Computed values

r²SCAN+U gives strontium vanadium oxide (Sr3VO5) in P4/nmm (remark: the magnetic order is undecided) a highest magnetic moment on any atom of 0.81 Bohr magnetons, a μ_0M_s of 0.00 T, an absolute value of the spin polarization at EF of 0.00 % and a lowest energy among non-FM spin configurations, referenced to FM of 0.0 meV per magnetic atom.
r²SCAN+U predicts that Fe2Ga2VO8 in C2/m has a highest magnetic moment on any atom of 3.92 Bohr magnetons, a μ_0M_s of 0.08 T and a lowest energy among non-FM spin configurations, referenced to FM of -119 meV per magnetic atom.
DFT (r2SCAN) predicts that manganese iron boride (Mn3Fe5B4) in Cmmm has a highest magnetic moment on any atom of 2.76 Bohr magnetons, a μ_0M_s of 0.00 T, an absolute value of the spin polarization at EF of 0.00 % and a lowest energy among non-FM spin configurations, referenced to FM of -7 meV per magnetic atom.
r²SCAN+rVV10 predicts that Bi1 Ge1 O7 Ru1 in P1 has a highest magnetic moment on any atom of 1.34 Bohr magnetons, a μ_0M_s of 0.00 T and a lowest energy among non-FM spin configurations, referenced to FM of -185 meV per magnetic atom.